Simulation summary

crystal & system & method & remark & ¹⁷O QCC (C_Q) [MHz] & quadrupolar asymmetry parameter η$_{Q}$ \\
\hline
InGaZnO$_{4}$ in the amorphous state & O atom (bonded to 1 In and 2 Ga; to 1 In, 2 Ga and 1 Zn without the defect; 2.86 Å from the defect) at interstitial H (charge +1; as a hydroxyl; nearest metals Ga at 2.3 Å, Zn at 2.6 Å, In at 2.8 Å, In at 2.9 Å and In at 3.0 Å) & DFT (r2SCAN) & such values missed their lab check; a learned potential made the glass; includes a lasting rearrangement of the glass & 4.39 & 0.49 \\